First-principles data

At the r²SCAN ΔSCF on r²SCAN+rVV10 geometries level, a surface W atom (bonded to 10 W, and to 2 O of the adsorbate; 0.1 Å above the adsorbate-free surface's top heavy atom) beside reacted RuO4 (split into Ru (on W) and 4 × O (on W)) on bare W(110) (coverage 0.88 per nm²) (remark: its lab check passed, but had no case like this; other products may be lower) shows a binding energy of the W 4f7/2 photoemission line (zero at the Fermi level, calibrated using one measured line) of 31.62 eV, a XPS chemical shift of W 4f7/2 from the substrate component of 0.23 eV, a W 4f7/2 CLS in the initial-state approximation, relative to the substrate peak of 0.37 eV and a relaxation contribution to the W 4f7/2 chemical shift with respect to the substrate peak of -0.14 eV.